Calculated properties

With r²SCAN, we obtain for Sc3Ru in Immm, orthorhombic a N(EF) of 0.83 per eV per atom.

Calculations on Ti2GaSb3 in P-4m2, tetragonal with r²SCAN yield a number of electrons in occupied 3d states per Ti atom of 3.0, a centre of gravity of the occupied Ti 3d states with respect to the Fermi energy of -1.49 eV, a number of electrons in occupied 4s states per Ga atom of 1.2, a centre of gravity of the occupied Ga 4s states with respect to the Fermi energy of -6.51 eV, a number of electrons in occupied 4p states per Ga atom of 2.3 and a number of electrons in occupied 5s states per Sb atom of 1.6.

With r²SCAN, we obtain for MnSc3Se6 in R3, rhombohedral a calculated Eg of 0.00 eV.

Calculations on AgRuSbO6 in C2/c, monoclinic with r²SCAN yield a V/N of 12.5 Å³ per atom.

Calculations on Sc2In3 in P4/m, tetragonal with r²SCAN yield an elastic stiffness constant C16 of -2.0 GPa.

Calculations on NdCrO4Cl in C2/m with r²SCAN yield a Cr–O nearest-neighbor distance of 1.61 Å, a Nd–O nearest-neighbor distance of 2.42 Å and a Nd–Cl nearest-neighbor distance of 2.79 Å.

With r2SCAN+rVV10, we obtain for KNaAgP in P21/m, monoclinic a V/N of 24.4 Å³ per atom.

Calculations on HgPaF6 in Fm-3m, cubic with r²SCAN yield an energy above the convex hull of 179 meV atom⁻¹, a cohesion energy of 4.70 eV/atom, a ρ of 4.27 g cm⁻³ and a formation energy E_f calculated with spin–orbit coupling (SOC) of -3.193 eV/atom.

Calculations on CrFeCo14 in P4/mmm with r²SCAN yield a V/N of 11.0 Å³ per atom.

Calculations on Cu2HgGeTe3S in Cm, monoclinic with r2SCAN+rVV10 yield a partial DOS of S 3p states at EF per eV and S atom of 0.015.

Calculations on K2SeCl2F4 in I4/mmm, tetragonal with r²SCAN yield a formation energy per atom of -1.98 eV/atom.

With r2SCAN+U, we obtain for NiAlW2O8 in P1 an electron effective mass at 2° from the normal to the bc plane of 5.5 mₑ, an effective electron mass at 5° to the ab-plane normal of 12 mₑ and a conduction-band effective mass at 5° to the b direction of 30 mₑ.

Calculations on K3Ag3Bi2 in R-3m with r2SCAN shifted to the HSE06 gap + SOC yield a static index of refraction (electronic only) of 3.20, a high-frequency dielectric constant of 10.2, a n(589 nm) of 4.75, a long-wavelength refractive-index anisotropy of 0.155, a birefringence at a wavelength of 589 nm of 0.750 and a photon energy hν at the 1 per micron onset of direct absorption of 1.20 eV.

With r²SCAN, we obtain for CuWO3F2 in P21/m, monoclinic an energy separation to the next valence band of the same spin of 0.00 eV.

Calculations on Na3Np3ZrS8 in R-3m, rhombohedral with r²SCAN yield an electron effective mass in the ab plane of 0.34 mₑ and an effective mass of electrons along the crystallographic c axis of 1.6 mₑ.

With r2SCAN+rVV10, we obtain for Rb2KLaBr6 in P21/c an energy separation between the two highest valence bands of 0.00 eV.